Computed values

We ran rev-vdW-DF2 on Ge$_{2}$Ga$_{2}$Se$_{5}$ in P-3m1 and found that its lattice parameter a is 3.834 Å, its lattice constant c is 15.70 Å, its volumetric mass density is 5.644 g/cc and its mean distance to the closest neighbouring atom is 2.654 Å. When ordered Si$_{0.5}$Sn$_{0.375}$Ge$_{0.125}$ in P-43m is calculated with MACE-MPA-0 (machine-learned potential), the mean atomic volume is 26 Å3/atom.